First-principles data

## tetragonal Cd5OS4 [I-4m2, tetragonal]
optPBE-vdW results
electron effective mass: 0.10 m0